When an O atom (bonded to 2 In and 1 Ga; to 3 In and 1 Ga without the defect; 2.88 Å from the defect) at interstitial H (charge -1; as a hydroxyl; nearest metals Zn at 2.4 Å, Ga at 2.4 Å, Ga at 2.5 Å, Ga at 2.6 Å and In at 2.7 Å) in underdense amorphous InGaZnO4 of density 5.53 g/cm³ is calculated with HSE06 on r2SCAN geometries (remark: such values missed their lab check; a learned potential made the glass; metals trap two of the electrons, and in HSE06 such forms are almost never as stable as charge +1; includes a lasting rearrangement of the glass), the ¹⁷O quadrupolar coupling constant C_Q is 4.47 MHz. We ran HSE06 on r2SCAN geometries on an O atom (bonded to 1 In and 3 Zn; 2.87 Å from the defect) at an O vacancy (charge +2; the missing O was bonded to 2 In and 2 Zn; nearest metals In at 2.1 Å, Zn at 2.6 Å, Zn at 2.6 Å, In at 2.7 Å and Zn at 3.2 Å) in indium zinc oxide (amorphous, 1 In per 3 Zn) (remark: such values missed their lab check; a learned potential made the glass; includes a lasting rearrangement of the glass; the sign means little, as η is near 1) and found that its ¹⁷O quadrupolar coupling constant C_Q is -2.23 MHz. When an O atom (bonded to 1 Ga and 2 Zn; 2.88 Å from the defect) at interstitial H (charge -1; as a hydroxyl; nearest metals Zn at 2.5 Å, Zn at 2.6 Å, In at 2.7 Å, Ga at 3.0 Å and Zn at 3.0 Å) in In-Ga-Zn oxide (amorphous, 1:3:6 metal atomic ratio) is calculated with r2SCAN meta-GGA (remark: such values missed their lab check; a learned potential made the glass; it may ionize in a larger cell; metals trap two of the electrons, and in HSE06 such forms are almost never as stable as charge +1; includes a lasting rearrangement of the glass), the ¹⁷O quadrupolar coupling constant C_Q is 3.93 MHz and the quadrupole asymmetry parameter η is 0.68. When an O atom (bonded to 2 In and 1 Ga at 1.83 to 2.13 Å) in amorphous In-Ga oxide (In:Ga = 1:1) (defect-free, quenched sample 2) is calculated with HSE06 on r2SCAN geometries (remark: such values missed their lab check; a learned potential made the glass), the ¹⁷O quadrupolar coupling constant C_Q is 5.77 MHz. We ran LAK on r2SCAN geometries on an O atom (bonded to 3 Ga; 2.99 Å from the defect) at an O vacancy holding one H (charge +1; as H on metal; the missing O was bonded to 3 Ga; nearest metals Ga at 1.7 Å, Ga at 1.9 Å, Ga at 2.5 Å, Ga at 3.1 Å and Ga at 3.5 Å) in amorphous Ga2O3 (remark: such values missed their lab check; a learned potential made the glass) and found that its ¹⁷O quadrupolar coupling constant C_Q is 6.29 MHz. We ran r2SCAN meta-GGA on an O atom (bonded to 2 In and 1 Ga; 3.55 Å from the defect) at interstitial H (charge -1; as H on metal; nearest metals In at 1.8 Å, In at 2.2 Å, Ga at 2.9 Å, In at 3.0 Å and Zn at 3.7 Å) in In-Ga-Zn oxide (amorphous, 3:1:1 metal atomic ratio) (remark: such values missed their lab check; a learned potential made the glass; usually not the lowest form at this charge; includes a lasting rearrangement of the glass) and found that its ¹⁷O quadrupolar coupling constant C_Q is 4.50 MHz and its quadrupole asymmetry parameter η is 0.67. We ran r2SCAN meta-GGA on an O atom (bonded to 3 In and 1 Ga; 2.45 Å from the defect) at interstitial H (charge +1; as a hydroxyl; nearest metals In at 2.6 Å, Zn at 2.6 Å, In at 2.7 Å, In at 2.8 Å and Ga at 3.2 Å) in In-Ga-Zn oxide (amorphous, 4:1:1 metal atomic ratio) (remark: such values missed their lab check; a learned potential made the glass) and found that its ¹⁷O quadrupolar coupling constant C_Q is 2.25 MHz and its quadrupole asymmetry parameter η is 0.75. We ran LAK on r2SCAN geometries on an O atom (bonded to 2 Ga and 1 Zn; 3.63 Å from the defect) at an O vacancy (charge 0; the missing O was bonded to 1 In and 2 Ga; nearest metals Ga at 1.5 Å, Ga at 1.6 Å, In at 2.7 Å, Zn at 3.3 Å and In at 3.5 Å) in In-Ga-Zn oxide (amorphous, 1:3:2 metal atomic ratio) (remark: such values missed their lab check; a learned potential made the glass) and found that its ¹⁷O quadrupolar coupling constant C_Q is 5.01 MHz. We ran r2SCAN meta-GGA on an O atom (bonded to 1 In, 1 Ga and 2 Zn; 2.62 Å from the defect) at interstitial H (charge -1; as H on metal; nearest metals In at 1.8 Å, Ga at 2.4 Å, In at 2.6 Å, In at 3.2 Å and Zn at 3.4 Å) in In-Ga-Zn oxide (amorphous, 2:1:1 metal atomic ratio) (remark: such values missed their lab check; a learned potential made the glass; usually not the lowest form at this charge; includes a lasting rearrangement of the glass; the sign means little, as η is near 1) and found that its ¹⁷O quadrupolar coupling constant C_Q is -2.58 MHz and its quadrupole asymmetry parameter η is 0.91. When an O atom (bonded to 2 In and 2 Zn; 3.98 Å from the defect) at interstitial H (charge -1; as H on metal; nearest metals Zn at 1.7 Å, In at 2.0 Å, Ga at 2.9 Å, Zn at 2.9 Å and Zn at 3.2 Å) in In-Ga-Zn oxide (amorphous, 3:1:2 metal atomic ratio) is calculated with HSE06 on r2SCAN geometries (remark: such values missed their lab check; a learned potential made the glass; usually not the lowest form at this charge), the ¹⁷O quadrupolar coupling constant C_Q is 2.00 MHz. When an O atom (bonded to 1 In and 2 Zn; 3.55 Å from the defect) at an O vacancy (charge +2; the missing O was bonded to 2 In and 2 Zn; nearest metals In at 2.4 Å, Zn at 2.7 Å, In at 2.8 Å, Zn at 3.2 Å and In at 3.6 Å) in amorphous In-Ga-Zn oxide (In:Ga:Zn = 2:1:2) is calculated with LAK on r2SCAN geometries (remark: such values missed their lab check; a learned potential made the glass; includes a lasting rearrangement of the glass), the ¹⁷O quadrupolar coupling constant C_Q is 3.92 MHz.